DFT results

aluminum nitride, vacancy-silicon pair (Vac_{Al}–Si_{Al}), charge -1, spin 1/2, about C1 symmetry, nucleus: Al with 4 N at 1.89 to 1.90 Å, 4.62 Å from the atom with the most spin by PBEsol on HSE06 geometries (remark: the isotropic part lacks core polarization) -> ²⁷Al isotropic hyperfine coupling constant 6.16 MHz, b(²⁷Al) = (A_∥ − A_iso)/2 1.12 MHz
tantalum diboride (space group No. 191), F at a vacancy trap on the Ta sublattice by RPBE on rescaled r2SCAN geometries (remark: not checked against measurements; the real crystal is probably full of vacancies, unlike this ideal one) -> log₁₀ c_v for 50% F trapping at 100 °C (c_v in vacancies per host atom) -48.7, log₁₀ c_v for 50% F trapping at 400 °C (c_v in vacancies per host atom) -27.4, log₁₀ c_v for 50% F trapping at 800 °C (c_v in vacancies per host atom) -17.5
m-hafnium oxide, tantalum-barium pair (Ta_{Hf}–Ba_{Hf}), μ_tot(q = +1) = 0 μB, μ_tot(q = 0) = 1 μB by r2SCAN (remark: one charge is never the lowest (negative U); the carrier changes its orbital on the way; the host also self-traps holes; from an extrapolated curve; such barriers missed their lab check, and real ones can be far lower) -> hole capture barrier E_b (classical, CCD, initial charge state q = 0) 0.63 eV, Marcus barrier height for hole trapping at the defect with charge 0 0.72 eV
a-In-Zn-O (cation ratio In:Zn = 2:1), O atom (bonded to 2 In and 2 Zn; 3.42 Å from the defect) at an O vacancy holding one H (charge -1; as H on metal; the missing O was bonded to 4 In; nearest metals In at 2.0 Å, In at 2.2 Å, In at 2.3 Å, In at 2.6 Å and Zn at 3.5 Å) by LAK on r2SCAN geometries (remark: such values missed their lab check; a learned potential made the glass; it may ionize in a larger cell; metals trap two of the electrons, and in HSE06 such forms are almost never as stable as charge +1) -> ¹⁷O quadrupole coupling constant (C_Q) -2.12 MHz
the reaction SiH2I2* → SiH2I* + I* on Si-terminated IrSi(011) (axes b < a < c) precovered with 4.4 PF3 per nm², 1.57 nm² cell by harmonic transition-state theory on rev-vdW-DF2 (remark: this method missed its lab check on clean surfaces' barriers; an adsorbed state may be short-lived) -> log₁₀(k_−1/s⁻¹), reverse step, per site with θ = 1 for each reacting adsorbate, T = 300 °C -0.7
three-N-backbonded Ga dangling bond plus SH near the interface between SiO2 and the polar faces of GaN, 0.7 Å deep in GaN, interface 1, Ga-face (0001) GaN/SiO2 by HSE06 (remark: one site in one model; a metastable level; a lower structure may be missing; the passivant also bonds to other atoms; a nearby site is lower; a lower state of another sort isn't counted; its depth differs with its charge; this method missed its lab check) -> thermodynamic charge transition level ε(+2/+1) referenced to the GaN valence band maximum 1.57 eV, thermodynamic charge transition level ε(+1/0) referenced to the GaN valence band maximum 0.58 eV
sapphire (alumina), zirconium-yttrium pair (Zr_{Al}–Y_{Al}), charge 0, spin 1/2, about C3 symmetry, nucleus: O with 3 Al at 1.81 to 1.96 Å and 1 Y at 2.08 Å, 4.07 Å from the atom with the most spin, mean of 3 alike by HSE06 -> smallest-magnitude principal value of the ¹⁷O hyperfine tensor -0.84 MHz, intermediate-magnitude principal value of the ¹⁷O hyperfine tensor -0.90 MHz, ¹⁷O A-tensor eigenvalue of largest magnitude -2.83 MHz, core-polarisation term of the isotropic ¹⁷O HFCC 0.28 MHz
non-crystalline In–Ga–Zn oxide with [In]:[Ga]:[Zn] = 2:3:1, O atom (neighbours Ga at 1.82 Å (which has 4 O), Ga at 1.91 Å (5 O), In at 2.17 Å (6 O)), quenched sample no. 6, free of defects by r2SCAN ΔSCF (remark: not checked against measurements; a learned potential made the glass) -> oxygen 1s core-level binding energy minus its mean value in the film without defects -0.43 eV
clean anatase TiO2(101) surface, O atom (bonded to N) of intact adsorbed N2O, adsorbate coverage of 0.86 per nm² by PBEsol ΔSCF on r2SCAN+rVV10 geometries (remark: not checked against measurements; less sure, as electrons probably drifted into a level that the hole pulls down) -> O 1s XPS chemical shift referenced to the O atom bonded to N in the free N2O molecule -1.14 eV
initially bare Ru(10-10), after adsorbing 8.7 Cl per nm², removal of one surface atom as Ru(g), 0.92 nm² cell by r2SCAN+rVV10 (remark: not checked against measurements; an upper bound; r2SCAN+rVV10's magnetism here may be an artefact) -> lowest removal energy found among the sites, with any ligands supplied by the surface 7.30 eV
2H-tungsten diselenide, hydrogen-tantalum pair (H_{i}–Ta_{W}), 2H polytype, at the measured lattice, charge 0, atom: W with 1 H at 1.89 Å and 6 Se at 2.52 to 2.56 Å, 1.9 Å from the defect by r2SCAN ΔSCF (remark: such values missed their lab check, which had only other elements) -> W 4f BE shift vs. pristine crystal 0.32 eV, W 4f initial-state CLS vs. defect-free bulk 0.30 eV, screening contribution to the W 4f binding-energy shift with respect to the pristine crystal 0.02 eV
single hafnium adatom on a bare ZrN(100) surface by r2SCAN+rVV10 (remark: the program warned about an electronic state) -> minimum adatom–N distance in the ground-state adsorption geometry 2.03 Å, elevation above the unadsorbed surface's outermost atom at the energetically lowest site 1.99 Å, net atomic charge from Bader analysis at the most stable site 0.14 e, Hirshfeld spin moment (absolute value) of the adsorbed atom at its global-minimum adsorption site 0.87 μ_B
wurtzite beryllium oxide (space group No. 186), hydrogen-boron pair (H_{i}–B_{Be}), ground-state structure at each charge state q by DD-r2SCAN (remark: not checked against measurements) -> lowest principal value of the defect elastic dipole, q = -2, Fermi energy at the valence-band maximum (expansion positive) 7.6 eV, middle eigenvalue of the elastic dipole tensor, charge state -2, E_F at the valence band maximum (positive for lattice expansion) 27.1 eV, largest principal value of the elastic dipole tensor in charge state -2 with the Fermi level at the VBM (positive for lattice expansion) 35.6 eV
one adsorbed Y atom on an Zn(0001) substrate by r2SCAN+rVV10 -> adatom–Zn bond length (shortest) at the lowest-barrier diffusion transition state 2.80 Å, perpendicular height at the transition state for the most favourable hop, referenced to the clean surface's highest atom 2.16 Å, Bader charge at the saddle point of the lowest-barrier hop 1.16 e, adatom spin moment magnitude (Hirshfeld) at the lowest-barrier hopping saddle point 0.19 μ_B
NH2/NH-terminated β-Si3N4(0001) (6.0 NH2/nm², 6.0 NH/nm²), etch step (*N)2(*NH)SnF + HF(g) + H2O(g) → (*N)2SnF2···*NH2 + H2O(g) (HF adding across the Sn-N back bond (to *NH), with H2O as the proton's relay; Sn in place of the reacting Si atom), 1.50 nm² slab model by transition-state theory on r2SCAN+rVV10 (remark: this method missed its lab check on barriers; a lower path may exist) -> common logarithm of the rate coefficient in s⁻¹ for crossing the barrier from the adsorbed state at 25 °C -3.3, common logarithm of the rate coefficient in s⁻¹ for crossing the barrier from the adsorbed state at 250 °C 3.2, common logarithm of the rate coefficient in s⁻¹ for crossing the barrier from the adsorbed state at 600 °C 6.7
P-for-C substitution in the near-interface region of SiO2 on polar-oriented 4H-SiC, 3.8 Å into the 4H-SiC from its (0001) silicon-face interface with SiO2 (interface 1) by r2SCAN (remark: one site in one model; shallow levels aren't counted) -> energetically favored charge state across the whole 4H-SiC bandgap 1 e
indium arsenide (space group No. 216), [210] tensile deformation with full transverse and shear relaxation by r2SCAN -> strain perpendicular to both the pulling direction and [001] at 15% axial extension -0.6 %, strain perpendicular to both the pulling direction and [001] at 17.5% axial extension -0.3 %, strain perpendicular to both the pulling direction and [001] at 20% axial extension 0.0 %, strain perpendicular to both the pulling direction and [001] at 22.5% axial extension 0.3 %, strain perpendicular to both the pulling direction and [001] at 24% axial extension 0.6 %, strain perpendicular to both the pulling direction and [001] at 25% axial extension 0.7 %
an extra O atom in amorphous Ta50Si20N30, in one cell, at the most stable site, with nearby atoms Ta 2.09, Ta 2.11, Ta 2.15, Ta 2.20 Å away, without zero-point energy by r2SCAN (remark: not checked against measurements; the glass itself settled at a site, which makes this unsure; a site's energy may be too low, if the glass itself settled; a most stable site has a host atom moved to another place, and a lower one may have been missed; a learned potential made the glass) -> ΔE_sol per atom from triplet O2(g) at the lowest-energy site -3.86 eV
a-In-Ga-O (cation ratio In:Ga = 1:5), Ga atom (bonded to 5 O; 3.95 Å from the defect) at an O vacancy holding one H (charge +1; as H on metal; the missing O was bonded to 1 In and 2 Ga; nearest metals Ga at 1.6 Å, In at 2.3 Å, Ga at 2.7 Å, Ga at 2.9 Å and Ga at 3.2 Å) by LAK on r2SCAN geometries (remark: such values missed their lab check; a learned potential made the glass; includes a lasting rearrangement of the glass; the sign means little, as η is near 1) -> ⁷¹Ga quadrupole coupling C_Q (eQV_zz/h) -7.3 MHz
TS2 for aqueous Ge–O hydrolysis of Ge(OH)3-OGe(OH)3 (GeO2 cluster model) by H2O, 2 further explicit waters, in pure water, associative path; at this point: 2 H transfers by B3LYP-D4/C-PCM -> Ge–O(leaving group) distance 1.821 Å, imaginary frequency magnitude 626 cm⁻¹
bare Mo(110), band of the antisymmetric Si-C stretch of CH3 bonded to Mo and Si (one mode per cell) at the reacting site after the step SiHMe3 → SiMe3* + H*, 1.1 nm² cell by PBEsol (remark: the product may have lower forms) -> mean bond length ⟨r⟩ of the stretching bonds 1.920 Å
GaAs (F-43m) with a substitutional zirconium concentration of 1.4×10²¹ cm⁻³ (6.25% of the gallium sublattice), neutral dopants in a periodic supercell, undoped r2SCAN lattice parameters, without SOC by HSE06 on r2SCAN geometries (remark: not checked against measurements) -> theoretical host E_g without dopants 1.300 eV, theoretical change in E_g with doping (host-like valence edge to host-like conduction edge) 0.343 eV
wurtzite GaN (space group P63mc), Be on Ga's site next to In on Ga's site, charge 0, spin 1/2, about C1 symmetry, nucleus: Ga with 4 N at 1.93 to 1.96 Å, 1.94 Å from the atom with the most spin by HSE06 (remark: the isotropic part lacks core polarization) -> ⁶⁹Ga principal hyperfine coupling constant (smallest in magnitude) -95.2 MHz, gallium-69 hyperfine parameter along the principal axis of second-strongest coupling -95.3 MHz, ⁶⁹Ga principal hyperfine coupling constant (largest in magnitude) -97.1 MHz
low-cristobalite SiO2(101) (single-silanol coverage: 4.9 nm⁻²), band of the Si-O stretch of OH bonded to Si (mixed with the bend of OH bonded to Si; motion of the slab's own bonds; 5 modes per cell) at the reacting site before the step O-H* + Hf(OEt)4 → O-Hf(OEt)3* + EtOH, A_cell = 1.6 nm² by PBEsol (remark: not checked against measurements; rough, from few k-points) -> I_IR per cell (in-plane, x + y) 610 km/mol
ZnInGaO4 (space group R3m), Gd on Zn's site, ordered model, charge +1 by r2SCAN -> Gd off-centering distance d_off 0.02 Å
gallium arsenide, tantalum in an interstitial position, charge +1, spin 1, about C3v symmetry, nucleus: Ga with 4 As at 2.44 to 2.48 Å, 4.75 Å from the atom with the most spin, mean of 3 alike by DD-PBE0 on HSE06 geometries -> integrated spin magnetization in the atom's Voronoi volume 0.007 electrons
gold (space group No. 225), tungsten on a lattice site by r2SCAN (remark: not checked against measurements) -> solution energy of W relative to bulk W 2.28 eV
monoclinic gallium oxide, gallium-nitrogen pair (Ga_{i}–N_{O}), charge +1, spin 1/2, on the O site with 3 Ga at a mean 1.87 Å, about Cs symmetry, nucleus: Ga with 4 O at 1.85 to 2.14 Å and 1 Ga at 2.52 Å, part of the defect, 2.52 Å from the atom with the most spin by HSE06 (remark: this charge is never the stable one; the isotropic part lacks core polarization) -> ⁶⁹Ga principal hyperfine coupling constant (smallest in magnitude) 1123 MHz, gallium-69 hyperfine parameter along the principal axis of second-strongest coupling 1130 MHz, ⁶⁹Ga principal hyperfine coupling constant (largest in magnitude) 1292 MHz
an extra He atom in amorphous Ta4N5, mean over cells by r2SCAN (remark: not checked against measurements; a cell of the glass isn't fully settled; a learned potential made the glass) -> zero-point correction to the solution energy at the most stable site (from He gas) 0.07 eV
N dangling bond (backed by three Ga) near the interface of Al2SiO5 on GaN(0001), 1.0 Å into the GaN from interface 2, the N face, (000-1), of GaN against Al2SiO5, total charge 0, reaction: N-H → bare N + H on a nearby anion by HISS (remark: one path at one site in one model; the products have a lower arrangement; not checked against measurements) -> reverse activation energy 0.11 eV, reaction energy 1.82 eV
reaction Si2Cl6* → 2 SiCl3* on Si-terminated NiSi2(111) precovered with 15.6 Si per nm², lateral cell area: 1.15 nm² by harmonic transition-state theory on r2SCAN+rVV10//rev-vdW-DF2 (remark: the same calculation in rev-vdW-DF2 missed its lab check on clean surfaces' barriers; a lower path, on which other bonds change too, may exist; only an estimate, as no saddle converged; may be too fast, as any rise to the separated fragments isn't counted; further bonds break past the saddle) -> lg(k_fwd/s⁻¹) at 200 °C -13.8, lg(k_fwd/s⁻¹) at 300 °C -8.8, lg(k_fwd/s⁻¹) at 400 °C -5.2, log10 of the reactive sticking coefficient at 300 °C -22.1
amorphous SiBCN network in which 8% of the atoms are hydrogen (simulation cell Si28B24N54C8H10), reaction B-N + HBr → B-Br + H-N of one molecule with one B-N bond, for a typical B–N bond of 1.43 Å, with 2 N and 1 C neighbors on the attacked B and 2 B and 1 Si on the leaving N, whose other bonds make angles of 107° and 120° with this bond by r2SCAN+rVV10 (remark: this method missed its lab check on reaction energies; the glass is a bond-switching model; other bonds change too; this glass's gap and easiest reactions may be those of defects; the attacked bond doesn't fully break) -> Gibbs energy of reaction Δ_rG (25 °C, all partial pressures 1 bar) 1.68 eV, Gibbs energy of reaction Δ_rG (400 °C, all partial pressures 1 bar) 2.30 eV, Gibbs energy of reaction Δ_rG (900 °C, all partial pressures 1 bar) 3.11 eV